Calculated properties

Crystal & Symmetry & System & Functional & Remark & Result \\
\hline
beta-Si$_3$N$_4$ & P6$_3$/m & $\mathrm{O_{N}}$–$\mathrm{P_{Si}}$ center, charge +1, spin 1/2, on the N site with 3 Si at a mean 1.73 Å, about Cs symmetry, nucleus: N with 1 P at 1.66 Å and 2 Si at 1.78 to 1.79 Å, 1.66 Å from the atom with the most spin, mean of 2 alike & HSE & this charge is never the stable one & isotropic hyperfine parameter A$_{iso}$ of ¹⁴N 17.1 MHz; ¹⁴N anisotropic hyperfine constant b (A∥ = a + 2b) 5.53 MHz; ¹⁴N quadrupole coupling constant e²qQ/h -2.73 MHz; nuclear quadrupole coupling asymmetry η 0.84; atomic spin population (Voronoi partitioning) 0.098 electrons; site-projected net spin of s character (PAW sphere) 0.007 electrons \\
a-HfO$_2$ with a surface OH coverage of 6.7 per nm² & - & reaction [C6H13S]* + HfCp(NMe2)3 → NMe2* + [C6H13S]Hf(C5H5)(NMe2)2 (HfCp(NMe2)3 = (cyclopentadienyl)tris(dimethylamido)hafnium) at a full inhibitor layer of hexanethiol (bound by HexSH + OH* → C6H13S* + H2O; 4.2 per nm²), less one molecule per cell,, A = 1.19 nm² per cell & r²SCAN+rVV10 & not checked against measurements; one patch of a glass that a learned potential made & reaction energy from the separated reactants to the adsorbed products -0.85 eV; reaction energy including product desorption, relative to the separated reactants 0.04 eV \\
adsorbate-free Mo(110) & - & F atom (bonded to C, and to Mo of the surface; F-C 1.45 Å, F-surface Mo 2.34 Å; one of 2 alike) of intact adsorbed hexafluorobutadiene, adsorption density 0.89 nm⁻² & r²SCAN+rVV10 & at best metastable, as a reacted form is lower & height along the surface normal, measured from the adsorbate-free slab's topmost heavy atom 2.3 Å \\
(101) surface of α-cristobalite SiO$_2$ with a single-silanol density of 4.9 nm⁻² & - & C atom (in C7H15N2, which has no bond to the surface; bonded to 3 H and N; one of 2 alike) of reacted N,N'-dimethyl-2,4-pentanediimine (enamine) (turned into C7H15N2 (with H from the slab, with no bond to the surface)), adsorption density 0.61 nm⁻² & r²SCAN+rVV10 & other products may be lower & C-H bond distance 1.09 Å; C-N bond distance 1.45 Å; height along the surface normal, measured from the adsorbate-free slab's topmost heavy atom 1.5 Å \\
aqueous-phase silicon–nitrogen bond hydrolysis assisted by NH$_3$ in silicon nitride modeled as the Si(NHSiH$_3$)$_2$(OH)-NHSiH$_3$ cluster & - & plus 3 explicit H2O, etchant conc. 1 M, proceeding associatively & r²SCAN-D4/SMD//B3LYP-D4 & this method missed its lab check; the change with temperature is unreliable; ωB97M-V's Si-N barriers are far below those from measured etch rates & log10 of the Eyring rate constant per bond (s⁻¹) at 80 °C and 1 M etchant 2.7 \\
an isolated pair of neutral B and Si atoms & - & lowest electronic state found, head-on collision, by centre-of-mass energy & scalar-relativistic ωB97M-V & not checked against measurements & minimum interatomic separation R$_{min}$ in a collision at 1 eV 1.415 Å; minimum interatomic separation R$_{min}$ in a collision at 3 eV 1.340 Å; minimum interatomic separation R$_{min}$ in a collision at 10 eV 1.177 Å; minimum interatomic separation R$_{min}$ in a collision at 30 eV 0.933 Å; minimum interatomic separation R$_{min}$ in a collision at 100 eV 0.647 Å; minimum interatomic separation R$_{min}$ in a collision at 300 eV 0.4469 Å \\
dissociation of adsorbed CHCHCHCHCH into adsorbed CHCHCCHCH and an adsorbed H atom on Ni-terminated δ-Ni$_2$Si(100) (axes b < a < c) & - & - & optB88-vdW//rev-vdW-DF2 & not checked against measurements & ΔE$_r$ (each adsorbed species calculated separately) 0.10 eV \\
Σ59 (7-13)[11-2] symmetric tilt grain boundary in rock-salt TaC & - & - & r²SCAN & - & site-to-nucleus distance of the largest interstitial site 2.28 Å \\
am-Ga$_2$O$_3$ & - & O atom (neighbours Ga at 1.87 Å (which has 4 O), Ga at 1.92 Å (5 O), Ga at 1.99 Å (6 O); 2.27 Å from the defect) at an O vacancy holding one H (charge 0; as H on metal; the missing O was bonded to 4 Ga; nearest metals Ga at 1.6 Å, Ga at 2.0 Å, Ga at 2.2 Å, Ga at 2.2 Å and Ga at 3.3 Å) & r²SCAN & not checked against measurements; a learned potential made the glass; it may ionize in a larger cell; this form is never the stable one in HSE06 & oxygen-17 isotropic hyperfine coupling (HFC) -39.5 MHz; oxygen-17 principal hyperfine parameter A of smallest magnitude -30.3 MHz; ¹⁷O hyperfine coupling A$_{yy}$ (intermediate-magnitude principal value) -30.9 MHz; largest-magnitude ¹⁷O A-tensor principal component -57.3 MHz \\
O_C substitution in the Ti$_3$AlC(001)/amorphous HfO$_2$/Ti$_3$AlC(001) sandwich & - & 2.0 Å into the electrode, measured from interface 1, bonded to 6×Ti, 7.2×10¹³/cm² & LAK & one site in one model & charge state of the O atom by Bader charge partitioning -1.55 e \\
reaction Ru(cyclo[CCHCHCHCHCH])(chd)* → Ru(chd)* + cyclo[CCHCHCHCHCH]* on Ru/Si-terminated CsCl-type RuSi(110) & - & chd: 1,3-cyclohexadiene & optB88-vdW//rev-vdW-DF2 & the same calculation in rev-vdW-DF2 missed its lab check & activation energy from the adsorbed reactant 0.76 eV \\
gas-phase dissociation TaF4(OtBu) → TaF3(OtBu) + F & - & - & r²SCAN-D4//ωB97X-D3(BJ) & not checked against measurements & energy required to break the bond at T = 0 K 6.16 eV \\
polar Pca2₁ HfO$_2$ with cation-site fractions of 12.5% La and 6.25% W & - & stress-free, one SQS (Hf$_{26}$La$_4$W$_2$O$_{64}$), homogeneous switching, polar layers become spacers and spacers become polar & r²SCAN & not checked against measurements; another path to the same state is lower & ΔE$_{sw}$ (switching barrier) 33.4 meV per formula unit \\
Si–Si bond scission by HF$_2$⁻ in water for the silicon model cluster SiH$_2$(SiH$_3$)–SiH$_3$ & - & plus 3 explicit H2O, etchant conc. 1 M, proceeding associatively & ωB97M-V/C-PCM//B3LYP-D4 & this method missed its lab check; no saddle was found, so a constrained structure stands in for it & G$_{rel}$ of the second TS (Si–Si bond rupture, 25 °C, zero at the isolated reactants) 104.8 kJ/mol \\
LiC6 & P6/mmm & (10-11) top surface, current along [-12-10], single crystal with fully diffuse surfaces & r²SCAN + a Boltzmann size-effect model & not checked against measurements; its bulk resistivity comes from a calculation that missed its lab check & thin-film resistivity at 295 K and 5 nm thickness 8.98 micro-ohm cm; thin-film resistivity at 295 K and 10 nm thickness 5.91 micro-ohm cm; thin-film resistivity at 295 K and 20 nm thickness 4.18 micro-ohm cm \\
wurtzite-type Al$_{0.67}$Sc$_{0.33}$N containing Si at 18.8% of cation sites and charge-balancing cation vacancies at 6.25% of cation sites & - & σ = 0, single SQS configuration, Al$_{20}$Sc$_{16}$Si$_9$N$_{48}$ & HSE & not checked against measurements & unit-cell dimension a 3.264 Å; cell length c 4.878 Å \\
isolated Co⁰–La⁰ atom pair & - & lowest-energy state found, separate α and β spatial orbitals & scalar-relativistic CCSD(T) & unlike r2SCAN's & N$_α$ − N$_β$ at R = 0.6 Å 2 \\
Sc + Sc system (two neutral atoms in free space) & - & CM-frame energies, classical scattering off the repulsive wall of the lowest electronic state found & scalar-relativistic PBE0 & not checked against measurements & diffusion cross section at 100 eV 3.33 Å²; diffusion cross section at 300 eV 1.93 Å²; diffusion cross section at 1000 eV 0.964 Å²; diffusion cross section at 3000 eV 0.444 Å² \\
amorphous InGaZnO4 with 6.9 OH per nm² & - & Cl atom (bonded to Ta, and to In of the surface) of intact adsorbed TaCl5, coverage 0.86 per nm² & r²SCAN+rVV10 & one small patch, and a learned potential made the glass; the surface is metastable, as it has a lower form; at best metastable, as a reacted form is lower; a bond of the surface opens & Cl-Ta bond distance 2.56 Å; Cl(adsorbate)-In(surface) bond distance 2.59 Å; height along the surface normal, measured from the adsorbate-free slab's topmost heavy atom 0.9 Å \\
Al-doped rutile TiO$_2$ with 2 Al replacing Ti and 1 O vacancy per 8 formula units & - & single-domain epitaxial (001) film at 0 K, biaxial strain of 0%, fixed cell, most stable of the arrangements tested, Cm phase, ideal rutile frame with a ≤ b & r²SCAN+rVV10 with PBEsol's Born charges and ε∞ & this method missed its lab check; undoped rutile TiO2 comes out much too soft & relative permittivity normal to the film between −1 and +1 MV/cm 66.1; through-thickness polarization induced by a 1 MV/cm field (polarity with the weaker response) 5.52 μC cm⁻²; energy density ∫E dP on charging to 1 MV/cm in the stiffer of the two out-of-plane directions 2.66 J/cm³ \\
gaseous MoCl2(NCMe)2 & - & name: bis(acetonitrile)dichloromolybdenum & ωB97X-D3(BJ) & - & net atomic charge of molybdenum in the Hirshfeld scheme 0.38 e; Hirshfeld charge on each Cl atom -0.41 e; Hirshfeld charge on each acetonitrile ligand 0.23 e; integrated spin density on the Mo atom (Hirshfeld partitioning) 3.43; Hirshfeld ρ$_s$ per Cl atom 0.15; Hirshfeld spin population on each acetonitrile ligand 0.14 \\
gas-phase reaction YCl2(SH) → YCl2 + SH & - & - & a collision-limit estimate on r²SCAN-D4//PBE0-D3(BJ) & not checked against measurements & log10 of the upper limit to the high-pressure-limit rate constant (s⁻¹) at 200 °C -25.8; log10 of the upper limit to the high-pressure-limit rate constant (s⁻¹) at 300 °C -18.3; log10 of the upper limit to the high-pressure-limit rate constant (s⁻¹) at 400 °C -13.0 \\
gas-phase electron-impact dissociative ionization CH$_2$NH$_2$ + e⁻ → H⁺ + NH$_2$CH + 2e⁻ & - & parent molecule: aminomethyl radical & B2GP-PLYP-D3(BJ)//ωB97X-D3(BJ) & not checked against measurements & reaction threshold energy from thermochemistry at 0 K 16.72 eV \\
La adatom on the Si-terminated LaSi$_2$(112) surface (ThSi$_2$ structure) & - & ideal bulk truncation, energetically most favorable termination & r²SCAN + transition-state theory with r²SCAN vibrations & this method missed its lab check on pure metals' adatoms; uses lower magnetic states in which it wasn't relaxed; this ideal face wouldn't be stable in equilibrium & decimal logarithm of the defect diffusivity in cm²/s for surface migration across [$\bar{1}$10] at 300 °C -11.3; log10(δD_s / cm³ s⁻¹) at 100 °C across [$\bar{1}$10], stoichiometric crystal -65.7; log10(δD_s / cm³ s⁻¹) at 300 °C across [$\bar{1}$10], stoichiometric crystal -45.9; log10(δD_s / cm³ s⁻¹) at 400 °C across [$\bar{1}$10], stoichiometric crystal -40.4 \\
bare TiN(100) & - & bis(ethylcyclopentadienyl)ruthenium adsorbed on a full inhibitor layer of bis(dimethylamino)dimethylsilane (bound by SiMe2(NMe2)2 → SiC4H12N* + C2H6N*; 1.1 per nm²), 1.78 nm² cell & optB88-vdW//r²SCAN+rVV10 & not checked against measurements & adsorption energy for molecular (undissociated) adsorption, negative if favourable -0.91 eV \\
gaseous C2F4 & - & name: tetrafluoroethylene & CCSD(T)//ωB97X-D3(BJ) & not checked against measurements; the ion is at best metastable & VDE (anion) 1.76 eV \\
ordered ZnSe$_{0.25}$S$_{0.75}$ & P$\bar{4}$3m & point defect $\mathrm{Sb_{Se}}$, atomically ordered alloy & HSE & not checked against measurements & full width at half maximum of the emission band at 300 K for electron capture at charge 0 0.39 eV \\
Mg solute at the Σ3 (112)[1$\bar{1}$0] STGB in fcc Cu & - & solute coverage of one atom per 0.63 nm² & r²SCAN & only its sign was checked against measurements & Rice-Wang change in cleavage work per impurity atom (negative when embrittling), impurity left in place on cleavage -0.09 eV; segregation-induced change in ideal work of fracture per unit area, solute staying at its as-cleaved site -0.02 J m⁻² \\
bare W(110) & - & reaction Zr(NMe2)4 → C8H23N4Zr* + H* (by C-H scission; Zr(NMe2)4 = tetrakis(dimethylamido)zirconium) at a full inhibitor layer of acetic acid (bound by AcOH → C2H3O2* + ½ H2; 7.4 per nm²), less one molecule per cell,, 1.48 nm² cell & r²SCAN+rVV10 & an unconfirmed saddle & reacting C···H separation at the transition state 2.03 Å; reacting H···W separation at the transition state 2.91 Å; reacting C···W separation at the transition state 3.66 Å \\
isolated Sn⁰–Hg⁰ atom pair & - & Φ = V/V$_C$, with V$_C$ the bare-nucleus Coulomb repulsion, lowest electronic state found & scalar-relativistic r²SCAN & not checked against measurements & screening function at an interatomic distance of 0.4 Å 0.0603; screening function at an interatomic distance of 0.45 Å 0.0474; screening function at an interatomic distance of 0.5 Å 0.0381; screening function at an interatomic distance of 0.6 Å 0.0257; screening function at an interatomic distance of 0.7 Å 0.0173; screening function at an interatomic distance of 0.8 Å 0.0118 \\
non-crystalline In-Zn oxide of metal composition In:Zn = 1:1 & - & O atom (bonded to 2 In and 2 Zn at 2.08 to 2.21 Å), defect-free, melt-quenched sample 3 & r²SCAN with semicore states & such values missed their lab check; a learned potential made the glass & C_Q (e²qQ/h) of ¹⁷O 1.56 MHz \\
polar orthorhombic HfO$_2$ (space group 29) with cation-site In at 6.25% and compensating O vacancies on 1.56% of the O sublattice & - & (001) film, biaxial strain ε = +2%, one quasi-random cation arrangement in a Hf$_{30}$In$_2$O$_{63}$ cell & r²SCAN & not checked against measurements & unit-cell dimension a 5.353 Å; lattice parameter b 5.140 Å; cell length c 5.022 Å \\